DFT results

* zincblende boron monophosphide, barium substitutional on boron (BaB): HSE06 hybrid DFT shortest Ba–P separation, defect charge +1 2.50 angstrom, Ba displacement from the ideal lattice site, charge state +1 0.78 angstrom, shortest Ba–P separation, defect charge 0 2.53 angstrom, Ba displacement from the ideal lattice site, charge state 0 0.79 angstrom, shortest Ba–P separation, defect charge -1 2.59 angstrom, Ba displacement from the ideal lattice site, charge state -1 0.78 angstrom